Simulation summary

Within r2SCAN, Pd1 Sc1 Zn1 (space group Cmcm) is found to have an electrical resistivity due to phonon scattering at 300 K along the least resistive direction of 12.06 μΩ-cm, a ratio of the resistivity along the least conductive direction to that along the most conductive of 1.89, a phonon-limited resistivity at 77 K from the Ziman formula (r2SCAN) of 2.91 μΩ-cm, a temperature coefficient of the phonon-limited resistivity at 300 K in r2SCAN of 0.358 % per K, a r2SCAN Drude scattering time τ at 300 K of 11.8 fs and a plasma energy ħω_p (r2SCAN) of 4.86 eV.

Mg1 Mo1 O4 (space group I4_132) (temperature: 300) was studied in Boltzmann equation in PET-MAD, on a structure that the potential relaxed and DFT didn't, where its ratio of coherences' conductivity κ_C to total lattice thermal conductivity at 300 K (Boltzmann equation, machine-learned force field) equals 44.44 %, its four-phonon scattering rate normalized to the total rate for heat-carrying phonons at 300 K (BTE with MLP force constants) equals 6.2 %, its MLIP-BTE mean free path Λ_50 at 50% thermal conductivity accumulation at 300 K equals 25.6 nm, its κ_L along a at 300 K (MLIP, BTE) equals 1.55 W/(m·K), its BTE-calculated LTC along the b axis at 300 K using a machine-learning force field (MLFF) equals 1.55 W/(m·K) and its c-axis lattice thermal conductivity at 300 K from the Boltzmann transport equation with a machine-learned potential equals 1.55 W/(m·K).

MgZnTeSe (space group R3m) was studied in r2SCAN+rVV10, where its lattice thermal conductivity along the a axis at 300 K from the Boltzmann transport equation with r2SCAN equals 15.03 W/(m·K), its κ_L along b at 300 K (r2SCAN, phonon BTE) equals 15.03 W/(m·K), its κ_ph ∥ c (300 K, BTE, r2SCAN) equals 11.01 W/(m·K), its Λ at κ_cum/κ_L = 0.5 (r2SCAN phonon BTE, 300 K) equals 111.3 nm, its isotopically pure average lattice thermal conductivity at 300 K (r2SCAN, BTE) equals 14.35 W/(m·K) and its r2SCAN BTE 4ph share of heat-carrying phonon scattering at T = 300 K equals 15.4 %.

Within Boltzmann equation in r2SCAN, ordered Sn0.5Ge0.5Te (space group R3m) (temperature: 300) is found to have an average κ_L at 300 K (BTE, r2SCAN) of 1.49 W/(m·K), a κ_lat along the lowest-conductivity axis (T = 300 K, BTE, r²SCAN) of 0.91 W/(m·K), a lattice thermal conductivity anisotropy ratio κ_max/κ_min at 300 K (BTE, r2SCAN) of 1.97, a mean relative phonon linewidth at 300 K (BTE, r2SCAN) of 3.11 % and a fraction of the phonon thermal conductivity carried by interband tunneling at 300 K (r2SCAN BTE) of 9.15 %.

Within r2SCAN, Sc3Se4 (space group Cmmm) is found to have an electrical resistivity due to phonon scattering at 300 K along the least resistive direction of 27.19 μΩ-cm.

Within r2SCAN+rVV10, ordered MgSe0.75S0.25 (space group R-3m) is found to have a heat of formation of -1.52 eV/atom.

Al1 Be2 N4 P1 (space group I-4) was studied in HSE06, where its average volume per atom equals 8.3 A^3/atom.

LiTlMg4Zn2O8 (space group I4/mmm) was studied in r2SCAN, where its density ρ equals 5.90 g/cc, its ΔE vs. competing phases equals 89 meV/atom and its atomisation energy per atom equals 4.38 eV/atom.

Al2 Be1 O9 Ta2 (space group Cc) was studied in r2SCAN, where its G-modulus equals 102 GPa and its elastic modulus (E) equals 261 GPa.

Fe1 Ni2 S3 (space group P6_3/mcm) was studied in r2SCAN, where its G-modulus equals 45 GPa and its elastic modulus (E) equals 117 GPa.

Within HSE06, In1 Li1 N2 Zn1 (space group I2_12_12_1) is found to have an average volume per atom of 12.0 A^3/atom.

LiVF6 (space group R-3) was studied in r2SCAN, where its average volume per atom equals 12.0 A^3/atom.

Within HSE06, Mg3 Mn2 Mo7 N14 O1 Zn3 (space group P3m1) is found to have a calculated E_g (direct) of 1.79 eV.

Within Ziman's formula (on r2SCAN's electron-phonon coupling, with PBEsol's spin-orbit correction), HfTi2N (space group Cmmm) (spin-orbit: if heavy) is found to have a r2SCAN phonon-limited temperature coefficient of resistivity α at 300 K with any correction for spin-orbit coupling of 0.419 % per K.

Within r2SCAN, Be1 Na2 Se2 (space group P-4m2) is found to have a magnetization M of 0.00 μB per atom.

La1 O5 S2 Ti2 Y1 (space group I4mm) was studied in r2SCAN, where its density ρ equals 4.55 g/cc, its ΔE vs. competing phases equals 10 meV/atom and its atomisation energy per atom equals 6.60 eV/atom.

Within phonons at Γ and the response to a field (r2SCAN+rVV10), Ag2 Mg1 Si1 Te4 (space group I-4) (temperature: 900, bands: hse06, carriers: electrons, doping: 19) is found to have a total (electronic + ionic) dielectric constant passed to AMSET of 9.7 and an effective polar phonon energy of 24 meV.

C2 In2 Nb3 Zr1 (space group P3m1) was studied in r2SCAN, where its G-modulus equals 99 GPa and its elastic modulus (E) equals 247 GPa.

Within r2SCAN, the (001) surface of BeZnSb4 (space group P41) is found to have a γ_surf of 0.39 J/m².

A (11-20) slab of ordered Mg0.5Zn0.5Se (space group R3m) was studied in r2SCAN+rVV10, where its γ_surf equals 0.57 J/m².

Bi1 O2 Zr2 (space group I4/mmm) was studied in r2SCAN, where its heat of formation equals -2.37 eV/atom.

A (20-21) slab of Al3 Li1 S14 Y6 (space group P3) was studied in r2SCAN+rVV10, where its γ_surf equals 0.90 J/m².

Within r2SCAN+rVV10, harmonic, MgBe4Se4S (space group R3m) (element: Mg) is found to have an RMS displacement of Mg along one axis at 298 K (r2SCAN) of 0.103 Å.

1T-IrTe2 was studied in r2SCAN, where its v_F (rms) equals 6.45 10⁵ m/s.